Calculated properties

HSE03 predicts that a (100) film of W2Pt4Ni3 (about 8 Å thick (on the ordered crystal's own axes)) has a calculated bandgap energy of 0.00 eV.

HSE06+D3 predicts that monoclinic Ca4SO3Cl4 [No. 5] has a calculated bandgap energy of 3.83 eV.

HISS predicts that a (100)-oriented tetragonal BaZn2InSn surface [No. 129] (film 4.6 angstroms in thickness) has a calculated bandgap energy of 0.00 eV.

HISS gives a (11-20)-oriented rhombohedral Zr2GaC surface [No. 160] (film 6.6 angstroms in thickness) a calculated bandgap energy of 0.00 eV.

HSE12 predicts that a (110)-oriented tetragonal Ca3Pd2Au surface [No. 123] (film 7.4 angstroms in thickness) has a calculated bandgap energy of 0.00 eV.

HSE06 predicts that a (010)-oriented monoclinic CdZnS2 surface [No. 8] (film 3.9 angstroms in thickness) has a calculated bandgap energy of 3.41 eV.

HSE06+D3(BJ) predicts that monoclinic In2Al2Se3Te [No. 6] has a calculated bandgap energy of 1.49 eV.

HSE06 predicts that monoclinic Cd5HgS5Se [No. 6] has a calculated bandgap energy of 1.32 eV.

HSE06 gives orthorhombic CSiGe2 [No. 31] a calculated bandgap energy of 0.00 eV.

HSE06 gives trigonal Ba2Sr2Ir2O9 [No. 164] a calculated bandgap energy of 0.00 eV.

DD-r²SCANH gives monoclinic InAsP2Se6 [No. 4] a calculated bandgap energy of 1.81 eV.

PBEsol predicts that a (11-20)-oriented hexagonal SrAuAg surface [No. 187] (film 7.1 angstroms in thickness) has a calculated bandgap energy of 0.00 eV.

HSE06 predicts that orthorhombic Pd4Ag3 [No. 71] has a calculated bandgap energy of 0.00 eV.

r²SCAN+rVV10 gives triclinic Fe2SiGe7As3P5 [No. 1] a calculated bandgap energy of 1.01 eV.

PBEsol gives the (010) surface of CsKC2 [Pnma] (5.9 Å film) a calculated bandgap energy of 2.35 eV.

HSE06 predicts that the (11-20) surface of BaCeN2 [P63/mmc] (5.5 Å film) has a calculated bandgap energy of 0.91 eV.

HSE06 predicts that a (001)-oriented tetragonal Cs4RuO4 surface [No. 87] (film 5.9 angstroms in thickness) (remark: not the ground state) has a calculated bandgap energy of 2.00 eV.

HSE06 gives a (110)-oriented cubic ZrNH surface [No. 216] (film 5.3 angstroms in thickness) a calculated bandgap energy of 1.97 eV.

HSE06 gives a (10-10)-oriented rhombohedral La2Sc surface [No. 155] (film 5.3 angstroms in thickness) a calculated bandgap energy of 0.00 eV.

PBEsol predicts that monoclinic NbIr [No. 11] has a calculated bandgap energy of 0.00 eV. In the lab, NbIr (phase not stated) shows a band gap of 0 eV (a metal, no gap).

GW (G0W0@PBE) gives tetragonal V2Co2SiGe [No. 115] a calculated bandgap energy of 0.86 eV.

PBEsol+DMFT predicts that hexagonal Nb3Zr3GeSi2 [No. 189] has a calculated bandgap energy of 0.00 eV.

rVV10 gives a free-standing 2D crystal of triclinic Be2H3BO5 [No. 1] (2-layer) a calculated bandgap energy of 0.00 eV.

PBEsol gives a (001)-oriented monoclinic InTaO4 surface [No. 12] (film 6.6 angstroms in thickness) a calculated bandgap energy of 2.00 eV.

PBEsol predicts that the (10-11) surface of Sc4HfN4 [R-3m] (11.0 Å film) has a calculated bandgap energy of 0.00 eV.

HSE06 predicts that the (100) surface of GaAl4P2As3 [Imm2] (4.0 Å film) has a calculated bandgap energy of 2.67 eV.

PBEsol predicts that a (10-11) slab of Nb6Ni7 (t ≈ 8 Å, outermost Nb atoms replaced with Zr) has a calculated bandgap energy of 0.00 eV.

r²SCAN+D3(BJ) predicts that the (001) surface of ScAgTe2 [P-421m] (9.1 Å film) has a calculated bandgap energy of 1.46 eV.

r²SCAN+SOC predicts that Au2SnBi2 [P21/m] has a calculated bandgap energy of 0.00 eV.

PBEsol+D3(BJ) predicts that rhombohedral Sr3SiN3 [No. 148] has a calculated bandgap energy of 0.21 eV.

HSE06+D3 gives monoclinic SnGeSe4 [No. 15] a calculated bandgap energy of 0.89 eV.

HISS predicts that orthorhombic NbWMo4 [No. 35] has a calculated bandgap energy of 0.00 eV.